Simulation summary

* In4SbBi3 (space group Pmma), Pmma order with 50% unlike pairs: PBE+D3(BJ) energy per atom referenced to the Pmma-ordered phase with 25% unlike pairs 0.561 meV atom⁻¹